hybrid DFT (HSE06) gives KAl(BH4)4 (space group Fddd, #70) an electronic part of the relative permittivity (εel) of 2.33, an index of refraction of 1.52, a birefringence Δn of 0.069, a normal-incidence reflectivity from ε∞ of 0.043 and an electronic polarizability αe of 15.8 Å³ per formula unit.